Computed values

formula; space group; method; r2SCAN gap with SOC [eV]
ordered Bi2Te1.5Se1.5; Cm, #8; r2SCAN+SOC; 0.18